1. clean C54-TiSi$_{2}$(001) slab, surface Ti atom (bonded to 8 Si, and to Cl and Ta of the adsorbate; level with the adsorbate-free surface's top heavy atom; one of 2 alike) beside intact adsorbed TaCl5, adsorbate coverage of 0.64 per nm²: r2SCAN+rVV10 (remark: the thin slab distorts; the surface is metastable, as it has a lower form; at best metastable, as a reacted form is lower) length of the shortest titanium–silicon bond 2.57 Å, max. Ti-Si bond distance 2.84 Å, Ti–Cl bond length to the adsorbate 2.38 Å, Ti–Ta bond length to the adsorbate 3.13 Å